With TASK on r2SCAN geometries, we obtain for tetragonal SnO2 (P42/mnm) with 3.12% of the O atoms replaced by I (1.7×10²¹ cm⁻³) (neutral dopants repeated periodically, r2SCAN lattice constants of the undoped host, site symmetry m (Cs), SOC neglected) (remark: the same calculation in HSE06 missed its lab check; the host is distorted throughout the cell; another form is close in energy, and other methods may prefer it) an optical effective mass along c (undoped host with as many electrons in rigid bands) of 0.406 m_e and an optical effective mass perpendicular to c (undoped host with as many electrons in rigid bands) of 0.490 m_e.
With r2SCAN, we obtain for an O atom (bonded to 1 Ga and 3 Zn; 2.87 Å from the defect) at an O vacancy holding one H (charge +1; as H on metal; the missing O was bonded to 1 Ga and 2 Zn; nearest metals Ga at 1.7 Å, Zn at 2.0 Å, Zn at 2.1 Å, Ga at 3.0 Å and Zn at 3.4 Å) in amorphous Ga-Zn oxide (Ga:Zn = 1:2) (remark: not checked against measurements; a learned potential made the glass; without the cell's charged background, about 0.2 eV higher per unit of positive charge; with the core hole its sign may differ) an initial-state O 1s binding-energy shift (relative to its element's mean in the defect-free film) of -0.03 eV and an initial-state O 1s binding-energy shift (relative to the same atom without the defect) of 0.19 eV.
With r2SCAN+rVV10 on r2SCAN geometries, we obtain for ruthenium interstitial in amorphous Sc2O3 (charge state 0, averaged over the lowest-energy site in each cell) (remark: not checked against measurements; a learned potential made the glass) a solution energy (against bulk Ru) of 3.31 eV and a solution energy (against a free Ru atom) of -3.36 eV.
Calculations on CH3NC(CH3)NCH2* → CH3NC(CH2)NCH2* + H* on Al/Cu-terminated η2-CuAl(001) (axes b < c < a) with rev-vdW-DF2 yield a C-H distance in the transition state (breaking bond) of 2.00 Å, a magnitude of the transition state's imaginary frequency (rigid slab) of 313 cm-1, a net Bader charge on the adsorbate in the transition state of -2.11 e and a zero-point correction to the forward barrier of -0.20 eV.
Calculations on the reaction Cu(PEt3)* + PEt3(g) → Cu(PEt3)2* at a top Cu atom (originally bonded to 3 Cl) on CuCl(110) (1.60 nm² cell) with RPBE//r2SCAN+rVV10 (remark: not checked against measurements; the whole slab distorted, so it may not be the real surface) yield a reaction energy of the ligand's uptake of -0.15 eV.
Calculations on a Ga atom (bonded to 4 O; 3.69 Å from the defect) at an O vacancy (charge +2; the missing O was bonded to 1 In and 3 Ga; nearest metals In at 2.0 Å, Ga at 2.3 Å, Ga at 2.3 Å, Ga at 2.6 Å and Ga at 3.4 Å) in amorphous 1:2:1 indium-gallium-zinc oxide with r2SCAN (remark: such values missed their lab check; a learned potential made the glass; includes a lasting rearrangement of the glass) yield a quadrupole coupling C_Q of ⁷¹Ga of 12.8 MHz and a field-gradient asymmetry η of 0.50.
With RPBE//r2SCAN+rVV10, we obtain for the reaction HBr(g) → HBr(surface, split or whole) on HBr/β-Si3N4(10-10) (1.5 molecules nm⁻² adsorbed on the clean surface) (1.32 nm² supercell) (remark: not checked against measurements; a rebuilt layer, which a real surface needn't reach) a mean reaction energy (from zero up to this coverage) of -3.67 eV and a mean reaction energy (from 0.8 per nm² up to this coverage) of -3.77 eV.
With HISS, we obtain for V_Si with 3 H atoms added, near the interface of HfSiO4 on Si(001) (3.1 Å inside the Si from interface 1, where its top (001) surface meets HfSiO4) (remark: one site in one model; includes a wider rearrangement of the stack; the defect moves or rebonds away from this site; not checked against measurements) a passivation reaction energy (negative if exothermic) exchanging atoms with H2 molecules (Fermi level at mid-gap of Si) of -0.96 eV.
Calculations on a niobium-for-arsenic substitution in As2Se3 (C2/m) (4i Wyckoff site, 6 Se neighbours, mean distance 2.68 Å) with r2SCAN+rVV10 with HSE06 band edges (remark: this method missed its lab check) yield a highest stable charge of 2 e.
Calculations on an ordered monolayer of the amine C18H39N (R-NH2 → RNH2*, R = octadecyl) on pristine (110) face of NiAl (4.33 molecules per square nanometre, with 1 in the computational cell) with optB88-vdW on rev-vdW-DF2 geometries (remark: this kind of calculation missed its lab check; such changes were mostly too negative; noisy by about 0.05 eV) yield a change in work function on coating of -2.81 eV.
Calculations on F on O's site next to Y on Hf's site in HfZrO4 (Pc) (polar orthorhombic phase, Hf and Zr in alternate (001) planes, charge 0, on the O site with 2 Hf at 2.04 to 2.13 Å and 1 Zr at 2.17 Å) with r2SCAN (remark: such values missed their lab check, which had only other elements; the frozen core may make Hf's shifts 10 to 20% too large) yield an initial-state Hf 4f binding-energy shift from the perfect crystal (one atom 3.0 Å from the defect's centre) of 0.18 eV.
With r2SCAN, we obtain for a magnesium-for-silicon substitution paired with an arsenic-for-silicon substitution in 4H-SiC (ground-state structure at each charge state q) (remark: its two charges lie on unlike sites or axes; not checked against measurements) a transition level above valence band (+1/0) of 0.20 eV, a pressure coefficient of the transition level's height above the valence band (+1/0) of 0 meV/GPa and a pressure coefficient of the transition level's depth below the conduction band (+1/0) of 3 meV/GPa.